Simulation summary

freestanding Hf0.5Zr0.5O2 membrane with (010) faces and 6 cation layers, derived from the polar oIII polymorph (Pca2_1), spontaneous polarization along c, Hf/Zr/Hf/Zr plane sequence, top and bottom surfaces each with 2 HF added per 27 Å²; r2SCAN+rVV10 (remark: not checked against measurements); mean cation–fluorine bond length for 1-fold coordinated surface fluorine: 1.93 Å; average net Bader charge of F with 1 cation neighbor at the surface: -0.71 e; mean cation–O bond length for 4-coordinate O at the surface: 2.17 Å; avg. Bader charge of surface O (CN = 4): -1.34 e; average bond length of surface OH bridging 2 metal atoms: 2.15 Å; ⟨q_Bader⟩ of μ_2-OH at the surface: -0.66 e
a free-standing (11-20) film of 6 cation layers cut from α (corundum, R-3c) Al2O3, indexed on a 4.8 × 4.8 × 13.0 Å cell, with 2 × (O replaced by 2 F) on each face per 36 Å² cell; r2SCAN+rVV10 (remark: not checked against measurements); mean cation–fluorine bond length for 1-fold coordinated surface fluorine: 1.66 Å; average net Bader charge of F with 1 cation neighbor at the surface: -0.85 e; mean cation–F bond length for 2-coordinate F at the surface: 1.81 Å; avg. Bader charge of surface F (CN = 2): -0.86 e; mean cation–F bond length for 3-coordinate F at the surface: 1.97 Å; avg. Bader charge of surface F (CN = 3): -0.89 e
freestanding HfO2 membrane with (111) faces and 5 cation layers, derived from the polar oIII polymorph (Pca2_1), bulk P along [001], HF surface density of 4 per 45 Å² on each of the two faces; r2SCAN+rVV10 (remark: not checked against measurements); mean bond length of F bound to 1 cation (at the polarization's positive face): 1.97 Å; mean Bader charge of F bound to 1 cation (at the polarization's positive face): -0.74 e; avg. F bond length (F CN = 2, positive polar face): 2.27 Å; ⟨q_Bader⟩ of F_2c at the positive polar surface: -0.78 e; avg. F bond length (F CN = 3, positive polar face): 2.27 Å; ⟨q_Bader⟩ of F_3c at the positive polar surface: -0.80 e
unsupported (10-10) nanosheet of 6 cation layers taken from the wurtzite polymorph of AlN (P6_3mc), 2×1 lateral supercell (A = 31 Å²), top and bottom surfaces each carrying 2 HF; r2SCAN+rVV10 (remark: not checked against measurements); mean cation–fluorine bond length for 1-fold coordinated surface fluorine: 1.66 Å; average net Bader charge of F with 1 cation neighbor at the surface: -0.86 e; mean cation–N bond length for 4-coordinate N at the surface: 1.88 Å; avg. Bader charge of surface N (CN = 4): -2.41 e; average bond length of surface NH bridging 3 metal atoms: 1.88 Å; ⟨q_Bader⟩ of μ_3-NH at the surface: -1.60 e
a free-standing (112) film of 8 cation layers cut from tetragonal (P42/nmc) ZrO2, indexed on a 3.6 × 3.6 × 5.2 Å cell, with 1 × (O replaced by 2 F) on each face per 37 Å² cell; r2SCAN+rVV10 (remark: not checked against measurements; it may have no barrier to the lower form; only metastable); mean cation–fluorine bond length for 1-fold coordinated surface fluorine: 1.94 Å; average net Bader charge of F with 1 cation neighbor at the surface: -0.72 e; mean cation–O bond length for 3-coordinate O at the surface: 2.11 Å; avg. Bader charge of surface O (CN = 3): -1.30 e
unsupported 10-cation-layer slab model of the rutile (P42/mnm) TiO2 (001) surface, 2×2 cell, with 2 × (O replaced by 2 F) on each face per 84 Å² cell; r2SCAN+rVV10 (remark: not checked against measurements); mean cation–fluorine bond length for 1-fold coordinated surface fluorine: 1.77 Å; average net Bader charge of F with 1 cation neighbor at the surface: -0.62 e; mean cation–F bond length for 2-coordinate F at the surface: 2.00 Å; avg. Bader charge of surface F (CN = 2): -0.73 e; mean cation–O bond length for 2-coordinate O at the surface: 1.83 Å; avg. Bader charge of surface O (CN = 2): -1.09 e
a free-standing (11-20) film of 6 cation layers cut from α (corundum, R-3c) Ga2O3, indexed on a 5.0 × 5.0 × 13.4 Å cell, with 2 HF taken up on each face per 39 Å² cell; r2SCAN+rVV10 (remark: not checked against measurements); mean cation–fluorine bond length for 1-fold coordinated surface fluorine: 1.82 Å; average net Bader charge of F with 1 cation neighbor at the surface: -0.76 e; mean cation–F bond length for 2-coordinate F at the surface: 1.96 Å; avg. Bader charge of surface F (CN = 2): -0.76 e; mean cation–O bond length for 3-coordinate O at the surface: 1.92 Å; avg. Bader charge of surface O (CN = 3): -1.26 e